{"formula": "C10H12MnN2O6(0 1 0) slab", "sg": "C2/c, monoclinic", "case": "outermost layer 2 H (out of O2H2), subsurface 2 O (out of O2H2) and 2 H", "xc": "r2SCAN+rVV10", "surface energy [J/m²]": 0.3}